Calculated properties

We ran rev-vdW-DF2 on HF adsorbed on Si-terminated tetragonal MoSi2(112) precovered with 9.7 F per nm² (1.24 nm² cell) (remark: the surface itself rearranges; may include a further rebuilding of the surface) and found that its r(F–H) within the adsorbate is 0.95 Å.